Calculated properties

HSE06 run on a-HfO2-coated a-SiO2 (model structure 2), O atom (bonded to 3 Hf at 2.04 to 2.22 Å; 6.1 Å into the amorphous HfO2 from the interface) in a stack (remark: one small model of the interface) finished: q_IAO(O) in the ground state = -0.78 e
HSE06 run on amorphous Al2O3 on amorphous In3GaZn2O8, O atom (bonded to 1 Al at 1.74 Å and 2 In at 2.00 to 2.14 Å; 2.2 Å into the amorphous In3GaZn2O8 from the interface) in a stack (remark: one small model of the interface) finished: q_IAO(O) in the ground state = -0.88 e
HSE06 run on heterostructure of Al2O3 on 4H-SiC with (0001) substrate orientation, O atom (bonded to 3 Al at 1.78 to 1.84 Å; 5.9 Å into the amorphous Al2O3 from the interface at the Si face (0001) of 4H-SiC) in a stack (remark: one small model of the interface) finished: q_IAO(O) in the ground state = -0.91 e
HSE06 run on all-amorphous Al2O3-on-InGaZn4O7 stack, O atom (bonded to 2 Al at 1.73 to 1.78 Å and 1 Zn at 1.91 Å; 2.9 Å from the defect's centre; 0.8 Å into the amorphous Al2O3 from the interface) at an O vacancy with added 2 H (charge +2; 0.1 Å into the amorphous Al2O3 from the interface) in a stack (remark: one small model of the interface; includes a wider rearrangement of the stack; atoms move off their sites) finished: q_IAO(O) in the ground state = -1.02 e
HSE06 run on orthorhombic Hf0.5Zr0.5O2(100) on amorphous SiO2, O atom (bonded to 3 Si at 1.75 to 1.82 Å; 4.5 Å from the defect's centre; 5.1 Å into the amorphous SiO2 from the interface) at an O vacancy (charge +2; 3.3 Å into the amorphous SiO2 from the interface) in a stack (remark: one small model of the interface; the alloy is an ordered stand-in) finished: q_IAO(O) in the ground state = -0.85 e
HSE06 run on Al2O3 on Al0.25Ga0.75N(0001), O atom (bonded to 3 Al at 1.83 to 1.90 Å; 2.5 Å from the defect's centre; 1.3 Å into the amorphous Al2O3 from the interface at the N face (000-1) of Al0.25Ga0.75N) at an O vacancy (charge 0; 3.2 Å into the amorphous Al2O3 from the interface at the N face (000-1) of Al0.25Ga0.75N) in a stack (remark: one small model of the interface; the glass has partly ordered) finished: q_IAO(O) in the ground state = -0.88 e
HSE06 run on all-amorphous ZrO2-on-SiO2 stack, O atom (bonded to 2 Si at 1.57 Å with an angle of 173°; 6.1 Å into the amorphous SiO2 from the interface) in a stack (remark: one small model of the interface) finished: q_IAO(O) in the ground state = -0.93 e
HSE06 run on non-crystalline Al2O3 on the (-201) plane of beta-phase Ga2O3, O atom (bonded to 3 Al at 1.78 to 1.84 Å; 4.6 Å from the defect's centre; 3.6 Å into the amorphous Al2O3 from the interface) at an O vacancy (charge +2; 5.4 Å into the amorphous Al2O3 from the interface) in a stack (remark: one small model of the interface; the glass has partly ordered; includes a wider rearrangement of the stack; atoms move off their sites) finished: q_IAO(O) in the ground state = -0.90 e
HSE06 run on SiO2/Si0.75Ge0.25(001) system with the in-plane lattice parameter fixed to that of Si, O atom (bonded to 2 Si at 1.61 Å with an angle of 149°; 3.2 Å from the defect's centre; 0.8 Å into the amorphous SiO2 from the interface) at a Si dangling bond (backed by two Si and one Ge, a model of the Pb1 centre) (charge 0; spin moment 1 μB; 1.0 Å into the Si0.75Ge0.25 from the interface) in a stack (remark: one small model of the interface; the alloy is an ordered stand-in) finished: q_IAO(O) in the ground state = -0.91 e
HSE06 run on amorphous ZrO2 on amorphous Al2O3, O atom (bonded to 3 Al at 1.77 to 2.04 Å and 1 Zr at 2.76 Å; 2.4 Å from the defect's centre; 1.6 Å into the amorphous Al2O3 from the interface) at an O vacancy (charge +2; 0.3 Å into the amorphous Al2O3 from the interface) in a stack (remark: one small model of the interface; includes a wider rearrangement of the stack; atoms move off their sites; the defect has rebonded away from its first site) finished: q_IAO(O) in the ground state = -0.90 e
HSE06 on HSE06+D3(BJ) geometries run on a-Al2O3 on monolayer MoS2, O atom (bonded to 4 Al at 1.83 to 2.14 Å; 4.3 Å into the amorphous Al2O3 from the interface) in a stack (remark: one small model of the interface) finished: q_IAO(O) in the ground state = -0.88 e
HSE06 run on all-amorphous Al2O3-on-InGaZnO4 stack, O atom (bonded to 2 Ga at 1.88 to 1.98 Å and 1 Zn at 1.97 Å; 2.9 Å from the defect's centre; 2.6 Å into the amorphous InGaZnO4 from the interface) at a Ga vacancy with added 2 H (charge -1; 2.0 Å into the amorphous InGaZnO4 from the interface) in a stack (remark: one small model of the interface; includes a wider rearrangement of the stack; a lower structure may be missing) finished: q_IAO(O) in the ground state = -0.93 e
HSE06 run on SiO2/Si0.5Ge0.5(001) stack (unstrained substrate), O atom (bonded to 2 Si at 1.62 to 1.64 Å with an angle of 148°; 0.4 Å into the Si0.5Ge0.5 from the interface) in a stack (remark: one small model of the interface; the alloy is an ordered stand-in) finished: q_IAO(O) in the ground state = -0.90 e
HSE06 run on HfO2 on In-terminated InP(001), O atom (bonded to 1 Hf at 1.98 Å and 2 In at 2.10 to 2.21 Å; 0.4 Å into the InP from the interface) in a stack (remark: one small model of the interface) finished: q_IAO(O) in the ground state = -0.82 e
HSE06 run on amorphous Al2O3 on amorphous SiO2, O atom (bonded to 1 Si at 1.72 Å and 2 Al at 1.83 to 1.85 Å; 4.2 Å from the defect's centre; 1.3 Å into the amorphous Al2O3 from the interface) at an O vacancy with added F (charge -1; 1.1 Å into the amorphous Al2O3 from the interface) in a stack (remark: one small model of the interface; atoms move off their sites) finished: q_IAO(O) in the ground state = -0.88 e
HSE06 run on non-crystalline SiO2 on the (010) plane of beta-phase Ga2O3, O atom (bonded to 4 Ga at 1.82 to 2.18 Å; 2.3 Å into the β-Ga2O3 from the interface) in a stack (remark: one small model of the interface) finished: q_IAO(O) in the ground state = -0.76 e
HSE06 run on La-incorporated HfO2/SiO2 on Si(001), O atom (bonded to 1 Si at 1.64 Å and 2 Hf at 2.14 to 2.16 Å; 0.4 Å into the amorphous SiO2 from the SiO2/HfO2 interface nearest the channel's upper face) in a stack (remark: one small model of the interface) finished: q_IAO(O) in the ground state = -0.85 e
HSE06 run on HfO2/Si(001) interface, O atom (bonded to 3 Hf at 2.01 to 2.13 Å; 0.1 Å from the defect's centre; 4.3 Å into the amorphous HfO2 from the interface) at an O vacancy (charge +2; 4.2 Å into the amorphous HfO2 from the interface) in a stack (remark: one small model of the interface; includes a wider rearrangement of the stack; atoms move off their sites; the defect has rebonded away from its first site; not converged with the cell's size) finished: q_IAO(O) in the ground state = -0.78 e
HSE06 run on amorphous Al2O3 on amorphous InGa3Zn2O8, O atom (bonded to 2 Ga at 1.88 to 1.89 Å and 1 In at 2.07 Å; 1.1 Å into the amorphous InGa3Zn2O8 from the interface) in a stack (remark: one small model of the interface) finished: q_IAO(O) in the ground state = -0.81 e
HSE06 run on all-amorphous La2O3-on-SiO2 stack, O atom (bonded to 2 Si at 1.63 to 1.71 Å and 2 La at 2.85 to 3.13 Å; 1.2 Å into the amorphous SiO2 from the interface) in a stack (remark: one small model of the interface) finished: q_IAO(O) in the ground state = -0.90 e
HSE06 run on a-SiO2-coated a-InGaZnO4 (model structure 2), O atom (bonded to 2 Ga at 1.82 to 1.90 Å and 1 Zn at 1.97 Å; 7.0 Å into the amorphous InGaZnO4 from the interface) in a stack (remark: one small model of the interface) finished: q_IAO(O) in the ground state = -0.94 e
HSE06 run on ZrO2/SiO2 on Si(001), O atom (bonded to 2 Si at 1.61 to 1.62 Å with an angle of 146°; 2.5 Å into the amorphous SiO2 from the Si/SiO2 interface at the channel's upper face) in a stack (remark: one small model of the interface) finished: q_IAO(O) in the ground state = -0.92 e
HSE06 run on SiO2-covered Si(001) strained by 1.5% in biaxial compression, O atom (bonded to 2 Si at 1.59 Å with an angle of 167°; 5.8 Å into the amorphous SiO2 from the interface) in a stack (remark: one small model of the interface) finished: q_IAO(O) in the ground state = -0.94 e
HSE06 run on interface model of orthorhombic HfO2(100) on a-Al2O3, O atom (bonded to 3 Al at 1.77 to 1.78 Å; 3.8 Å into the amorphous Al2O3 from the interface) in a stack (remark: one small model of the interface) finished: q_IAO(O) in the ground state = -0.90 e